{"compound": "CaAlGeO4F", "space_group": "C2/c", "method": "PBE0", "B0 [GPa]": 122}
{"compound": "Mo3Rh", "space_group": "Pm-3n", "method": "DFT-r2SCAN", "B0 [GPa]": 280}
{"compound": "FeZn2", "space_group": "I41/amd", "method": "DFT-r2SCAN", "B0 [GPa]": 122}
{"compound": "strontium calcium phosphide SrCa2P2", "space_group": "P-3m1", "method": "PET-MAD-S 1.6 (machine-learned potential)", "B0 [GPa]": 42}
{"compound": "As2 S3 Se1 Sr1", "space_group": "P1", "method": "DFT-r2SCAN", "B0 [GPa]": 21}
{"compound": "Cs2CaZn2Se3S", "space_group": "Cm", "method": "DFT-r2SCAN", "B0 [GPa]": 28}
{"compound": "TiNb2Ga2 intermetallic", "space_group": "P4/mbm", "method": "MACE-MPA-0 (machine-learned potential)", "B0 [GPa]": 161}
{"compound": "Sc2AgGa intermetallic", "space_group": "P4/mmm", "method": "DFT-PBEsol", "B0 [GPa]": 89}
{"compound": "HfPtGa6 intermetallic", "space_group": "R-3m", "method": "DFT-PBEsol", "B0 [GPa]": 98}
{"compound": "Zn4Hg4TeSSe6", "space_group": "Pm", "method": "MACE-MPA-0 (machine-learned potential)", "B0 [GPa]": 45}
{"compound": "IrPt8 intermetallic", "space_group": "I4/mmm", "method": "DFT-PBEsol", "B0 [GPa]": 298}
{"compound": "S4 Sc5 Si1", "space_group": "I4/m", "method": "DFT-r2SCAN", "B0 [GPa]": 98}
{"compound": "C1 Ge2 Si7", "space_group": "R3m", "method": "PET-OMAD-S (machine-learned potential)", "B0 [GPa]": 92}
{"compound": "TaMo2MnRu2 intermetallic", "space_group": "I4/mmm", "method": "MACE-MPA-0 (machine-learned potential)", "B0 [GPa]": 239}
{"compound": "chalcopyrite AgAlS2", "space_group": "I-42d", "method": "DFT-HSE06", "B0 [GPa]": 67}
{"compound": "Cd3 Se4 Te1 Zn2", "space_group": "Cm", "method": "DFT-HSE06", "B0 [GPa]": 51}